Computed values

At the harmonic transition-state theory on r2SCAN+rVV10//rev-vdW-DF2 level, the dissociation of adsorbed CH3I into adsorbed CH3 and I on Mo/N-terminated β-Mo2N(001) (remark: the same calculation in rev-vdW-DF2 missed its lab check on barriers; may include the slab's own magnetism) shows a log10 of the forward rate constant in s⁻¹ (200 °C) of 12.7, a log10 of the forward rate constant in s⁻¹ (300 °C) of 12.8, a log10 of the forward rate constant in s⁻¹ (400 °C) of 12.8, a log10 of the backward rate constant in s⁻¹ (300 °C, per site at unit coverages) of -6.4 and a log10 of the reaction probability per collision from the gas (300 °C) of 0.0.
At the LDA level, a 4-layer stack of WS2 in AbA BcB CaC AbA stacking (sites lettered from the bottom, anions in capitals, doped by two symmetric gates, carriers at 300 K, atoms held fixed) (remark: not checked against measurements) shows a share of the carriers on layer 1 from the bottom with 3×10¹³ holes per cm² of 0.09, a share of the carriers on layer 2 from the bottom with 3×10¹³ holes per cm² of 0.28, a share of the carriers on layer 3 from the bottom with 3×10¹³ holes per cm² of 0.41, a share of the carriers on layer 4 from the bottom with 3×10¹³ holes per cm² of 0.23, a share of the carriers on layer 1 from the bottom with 1×10¹³ holes per cm² of 0.05 and a share of the carriers on layer 2 from the bottom with 1×10¹³ holes per cm² of 0.27.
According to r2SCAN+rVV10, H2O adsorbed on a full inhibitor layer of butanethiol (bound by BuSH + OH* → C4H9S* + H2O; 3.3 per nm²) on a-HfO2 with an OH site density of 6.7 sites/nm² (1.19 nm² surface unit cell) (remark: one patch of a glass that a learned potential made) has a change in the cell's dipole moment on adsorption (positive if its positive end points outward) of 0.21 e Å, a zero-point correction to the adsorption energy of 0.11 eV and a harmonic entropy of adsorption (250 °C, 1 bar) of -146 J/(mol K).
At the r2SCAN level, oxygen interstitial (O_i) in a-In-Ga-Zn-O with In:Ga:Zn = 1:4:1 (peroxo species when q = 0, r(O–Ga) = 1.95, 2.09 Å and, for the partner atom, r(O′–Ga) = 1.92, 1.96 Å) (remark: a learned potential made the glass; not checked against measurements, and a related check on crystals missed; a single hole may be bound too weakly; one site in one model) shows a transition level below conduction band (0/-1) of 1.27 eV, a transition level below conduction band (-1/-2) of 1.32 eV, a transition level above valence band (0/-1) of 0.29 eV and a transition level above valence band (-1/-2) of 0.24 eV.
At the r2SCAN+rVV10 level, P21/c ZrO2 co-doped with 3.12% Gd and 3.12% Ga on the cation sublattice, charge-compensated by vacancies on 1.56% of O sites (no applied stress, one SQS realization with cell contents Zr30GdGaO63) shows an effective coordination number of Gd of 6.8, a mean bond length of Gd of 2.284 Å, an effective coordination number of Zr of 6.6, a mean bond length of Zr of 2.139 Å, an effective coordination number of Ga of 4.5 and a mean bond length of Ga of 1.956 Å.
At the PBEsol ΔSCF on HSE06 geometries level, a Si atom (bonded to 3 O at 1.67 to 1.78 Å and 2 C at 1.95 to 2.09 Å; bonded to the added C; 1.2 Å into the amorphous SiO2 from the interface at the C face (000-1) of 4H-SiC) at interstitial C (charge -1; spin moment 1 μB; 0.4 Å into the amorphous SiO2 from the interface at the C face (000-1) of 4H-SiC) in a stack of model 3 of a 4H-SiC slab with SiO2-covered polar surfaces (remark: atoms' shifts narrowly missed their lab check; one small model of the interface; a lower structure may be missing; the frozen core made Si's shifts 12% too large in test molecules; includes this model's interface dipole) shows a final-state (screening) part of the Si 2p shift (relative to the mean line inside the 4H-SiC without the defect) of 0.57 eV.
At the PBE0-D3(BJ)//ωB97X-D3(BJ) level, the gas-phase DEA reaction IrO2I + e⁻ → IrOI⁻ + O (remark: not checked against measurements; a ground state's spin is unsure) shows a thermochemical threshold energy at 0 K of 2.40 eV.
At the PBE0-D3(BJ)//ωB97X-D3(BJ) level, the gas-phase dissociation InCl(NMe2) → In(NMe2) + Cl (remark: not checked against measurements) shows a bond dissociation energy at 0 K of 2.53 eV.